crystal, system, method, remark, result
"methylated amorphous SiO2 (a model of SiOCH), with 2.8 Si-CH3 and 1.4 OH per nm²", "reaction MoOF4 → MoOF3* + F* (opening one of the surface's Si-O bonds), 1.45 nm² cell, gas at 10 Pa", transition-state theory on optB88-vdW//r2SCAN+rVV10, r2SCAN+rVV10 missed its lab check on sticking probabilities; a higher saddle may lie on the way; one patch of a glass that a learned potential made; the slab may have a lower form; with estimated vibrations, decadic logarithm of the rate coefficient in s⁻¹ for reaction out of the adsorbed state at 250 °C 2.5
bare tungsten(110), "reaction HfI4 → HfI3* + I* at a full inhibitor layer of acetylacetone (enol) (bound by Hacac → C5H7O2* + ½ H2; 2.7 per nm²), in-plane cell area 1.48 nm², pressure of the gas 10 Pa", transition-state theory on rev-vdW-DF2//r2SCAN+rVV10, "not checked against measurements; from a constrained structure, not a true saddle; with estimated vibrations", decadic logarithm of the rate coefficient in s⁻¹ for reaction out of the adsorbed state at 250 °C -4.1
bare Cu(111), "reaction Ru(EtCp)2 → Ru(EtCp)* + EtCp* (Ru(EtCp)2 = bis(ethylcyclopentadienyl)ruthenium) at a full inhibitor layer of 1,3-dimethylimidazol-2-ylidene (bound by IMe → C5H7N2* + ½ H2; 3.4 per nm²), 1.48 nm² cell, gas at 10 Pa", transition-state theory on rev-vdW-DF2//r2SCAN+rVV10, "not checked against measurements; a surface atom is drawn up, over an unknown barrier; from a constrained structure, not a true saddle; with estimated vibrations", decadic logarithm of the rate coefficient in s⁻¹ for reaction out of the adsorbed state at 250 °C -23.0
bare Mo(110), "reaction Mo(NtBu)2(NMe2)2 → Mo(NtBu)(NMe2)2* + NtBu* (Mo(NtBu)2(NMe2)2 = bis(tert-butylimido)bis(dimethylamido)molybdenum) at a full inhibitor layer of ethanol (bound by EtOH → C2H5O* + ½ H2; 5.9 per nm²), 1.54 nm² cell, gas at 10 Pa", transition-state theory on rev-vdW-DF2//r2SCAN+rVV10, "not checked against measurements; a structure isn't fully relaxed; from a constrained structure, not a true saddle; the inhibitors move aside, over an unknown barrier; with estimated vibrations", decadic logarithm of the rate coefficient in s⁻¹ for reaction out of the adsorbed state at 250 °C -37.7
bare Ru(0001), "reaction Hf(MeCp)2Me(OMe) → Hf(MeCp)2(OMe)* + Me* (Hf(MeCp)2Me(OMe) = methoxo(methyl)bis(methylcyclopentadienyl)hafnium) at a full inhibitor layer of acetic acid (bound by AcOH → C2H3O2* + ½ H2; 7.6 per nm²), 1.57 nm² cell, gas at 10 Pa", transition-state theory on optB88-vdW//r2SCAN+rVV10, "not checked against measurements; a surface atom is drawn up, over an unknown barrier; from a constrained structure, not a true saddle; with estimated vibrations", decadic logarithm of the rate coefficient in s⁻¹ for reaction out of the adsorbed state at 250 °C -38.4
"model Ru native oxide: disordered RuO2 overlayer on Ru(0001), 3.8 OH per nm²", "reaction Ru(tmm)(CO)3 → C7H5O3Ru* + H* (by C-H scission; Ru(tmm)(CO)3 = tricarbonyl(trimethylenemethane)ruthenium), in-plane cell area 1.57 nm², pressure of the gas 10 Pa", transition-state theory on optB88-vdW//r2SCAN+rVV10, r2SCAN+rVV10 missed its lab check on sticking probabilities; includes a change of the surface's moments; its electronic state is in doubt; one patch of a glass that a learned potential made; the adsorbed molecule has a nearly broken bond; with estimated vibrations, decadic logarithm of the rate coefficient in s⁻¹ for reaction out of the adsorbed state at 250 °C 3.3
OH-terminated amorphous HfO2 (6.7 OH nm⁻²), "reaction [C4H9O3P]H* + Hf(NMe2)4 → [C4H9O3P]Hf(NMe2)3* + HNMe2 (Hf(NMe2)4 = tetrakis(dimethylamido)hafnium) at a full inhibitor layer of butylphosphonic acid (bound by BuPO3H2 + OH* → PC4H10O3* + H2O; 3.3 per nm²), less one molecule per cell,, in-plane cell area 1.19 nm², pressure of the gas 10 Pa", transition-state theory on rev-vdW-DF2//r2SCAN+rVV10, "not checked against measurements; from a constrained structure, not a true saddle; one patch of a glass that a learned potential made; the top may be a constrained point on the way into the layer; the true top may be higher; with estimated vibrations", decadic logarithm of the rate coefficient in s⁻¹ for reaction out of the adsorbed state at 250 °C 2.9
amorphous Si3N4 with 4.3 NH2 and 4.3 NH per nm², "reaction N-H* + SiH3(NiPr2) → N-SiH2(NiPr2)* + H2 (SiH3(NiPr2) = (diisopropylamino)silane), 1.16 nm² cell, gas at 10 Pa", transition-state theory on rev-vdW-DF2//r2SCAN+rVV10, this method missed its lab check on sticking probabilities; a lower path may exist; its edge-sharing tetrahedra may be unusually reactive; one patch of a glass that a learned potential made; the slab has a lower form; with estimated vibrations, decadic logarithm of the rate coefficient in s⁻¹ for reaction out of the adsorbed state at 250 °C -0.5
TiN(100) (clean surface), "reaction [C5H7O2]* + MoCp2H2 → H* + [C5H7O2]MoH(C5H5)2* (MoCp2H2 = bis(cyclopentadienyl)dihydridomolybdenum) at a full inhibitor layer of acetylacetone (enol) (bound by Hacac → C5H7O2* + ½ H2; 3.4 per nm²), in-plane cell area 1.78 nm², pressure of the gas 10 Pa", transition-state theory on optB88-vdW//r2SCAN+rVV10, "not checked against measurements; a structure isn't fully relaxed; from a constrained structure, not a true saddle; with estimated vibrations", decadic logarithm of the rate coefficient in s⁻¹ for reaction out of the adsorbed state at 250 °C -45.6
hydroxylated monoclinic ZrO2 (-111) surface with a bridging OH density of 4.5 nm⁻², "reaction HfCp(OMe)3 → Hf(C5H5)(OMe)2* + OMe* (with one of the surface's OH pulled off it and onto the Hf; HfCp(OMe)3 = (cyclopentadienyl)trimethoxohafnium), in-plane cell area 1.33 nm², pressure of the gas 10 Pa", transition-state theory on HSE06-D3(BJ)//r2SCAN+rVV10, r2SCAN+rVV10 missed its lab check on sticking probabilities; includes a rearrangement of the surface; with estimated vibrations, decadic logarithm of the rate coefficient in s⁻¹ for reaction out of the adsorbed state at 250 °C 3.3
amorphous Al2O3 with 7.2 OH per nm², "reaction O-[C4H12NSi]* + Mo(NtBu)2(NMe2)2 → O-Mo(NtBu)2(NMe2)* + [C4H12NSi]NMe2 (Mo(NtBu)2(NMe2)2 = bis(tert-butylimido)bis(dimethylamido)molybdenum) at a full inhibitor layer of bis(dimethylamino)dimethylsilane (bound by SiMe2(NMe2)2 + H* → SiC4H12N* + C2H7N; 1.8 per nm²), 1.11 nm² cell, gas at 10 Pa", transition-state theory on optB88-vdW//r2SCAN+rVV10, not checked against measurements; a higher saddle may lie on the way; an unconfirmed saddle; crowded by its periodic images; one patch of a glass that a learned potential made; the slab has a lower form; with estimated vibrations, decadic logarithm of the rate coefficient in s⁻¹ for reaction out of the adsorbed state at 250 °C -22.6
OH-terminated a-MoO3 (4.1 OH/nm²) as a model for molybdenum native oxide, "reaction Hf(NMe2)4 → Hf(NMe2)3* + NMe2* (Hf(NMe2)4 = tetrakis(dimethylamido)hafnium) at a full inhibitor layer of acetic acid (bound by AcOH + OH* → C2H3O2* + H2O; 4.1 per nm²), in-plane cell area 1.46 nm², pressure of the gas 10 Pa", transition-state theory on optB88-vdW//r2SCAN+rVV10, "not checked against measurements; a lower path may exist; from a constrained structure, not a true saddle; includes a rearrangement of the surface; one patch of a glass that a learned potential made; other bonds change too; the reference layer relaxed to a lower form; with estimated vibrations", decadic logarithm of the rate coefficient in s⁻¹ for reaction out of the adsorbed state at 250 °C 7.4
"AlN(0001), with NH2 on three in four of the top Al atoms and NH3 on the rest", "reaction N-H* + Mo(NtBu)2(NMe2)2 → N-Mo(NtBu)(NHtBu)(NMe2)2* (Mo(NtBu)2(NMe2)2 = bis(tert-butylimido)bis(dimethylamido)molybdenum), 1.00 nm² cell, gas at 10 Pa", transition-state theory on optB88-vdW//r2SCAN+rVV10, r2SCAN+rVV10 missed its lab check on sticking probabilities; a lower path may exist; crowded by its periodic images; the polar slab has an unscreened field; the saddle may be that of another motion; with estimated vibrations, decadic logarithm of the rate coefficient in s⁻¹ for reaction out of the adsorbed state at 250 °C -10.3
H-passivated Si(100)-2×1 with each dimer atom bonded to one H, "reaction Si-H* + HfCp(NMe2)3 → Si-NMe2* + HfH(C5H5)(NMe2)2 (HfCp(NMe2)3 = (cyclopentadienyl)tris(dimethylamido)hafnium), in-plane cell area 1.18 nm², pressure of the gas 10 Pa", transition-state theory on optB88-vdW//r2SCAN+rVV10, r2SCAN+rVV10 missed its lab check on sticking probabilities; a lower path may exist; with estimated vibrations, decadic logarithm of the rate coefficient in s⁻¹ for reaction out of the adsorbed state at 250 °C 1.6
amorphous TiO2 with 4.1 OH per nm², "reaction O-[C6H11]* + Hf(NMe2)4 → O-Hf(NMe2)3* + [C6H11]NMe2 (Hf(NMe2)4 = tetrakis(dimethylamido)hafnium) at a full inhibitor layer of 3-hexyne (bound by hexyne + H* → C6H11*; 2.7 per nm²), 1.46 nm² cell, gas at 10 Pa", transition-state theory on HSE06-D3(BJ)//r2SCAN+rVV10, not checked against measurements; one patch of a glass that a learned potential made; with estimated vibrations, decadic logarithm of the rate coefficient in s⁻¹ for reaction out of the adsorbed state at 250 °C -0.9
amorphous Ta2O5 with 4.7 OH per nm², "reaction O-[C4H12NSi]* + MoCl5 → O-MoCl4* + [C4H12NSi]Cl at a full inhibitor layer of bis(dimethylamino)dimethylsilane (bound by SiMe2(NMe2)2 + H* → SiC4H12N* + C2H7N; 3.1 per nm²), less one molecule per cell,, 1.27 nm² cell, gas at 10 Pa", transition-state theory on rev-vdW-DF2//r2SCAN+rVV10, "not checked against measurements; an unconfirmed saddle; one patch of a glass that a learned potential made; other bonds change too; the adsorbed precursor is ionized, so this holds only at about one per cell; the slab has a lower form; with estimated vibrations", decadic logarithm of the rate coefficient in s⁻¹ for reaction out of the adsorbed state at 400 °C -0.5
clean C54-TiSi2(001), "reaction [C4H9S]* + Ru(tmm)(CO)3 → [C4H9S]Ru(tmm)(CO)2* + CO (Ru(tmm)(CO)3 = tricarbonyl(trimethylenemethane)ruthenium) at a full inhibitor layer of butanethiol (bound by BuSH → C4H9S* + H*; 5.1 per nm²), in-plane cell area 1.57 nm², pressure of the gas 10 Pa", transition-state theory on optB88-vdW//r2SCAN+rVV10, "not checked against measurements; a structure isn't fully relaxed; from a constrained structure, not a true saddle; the slab has a lower form; with estimated vibrations", decadic logarithm of the rate coefficient in s⁻¹ for reaction out of the adsorbed state at 250 °C -31.6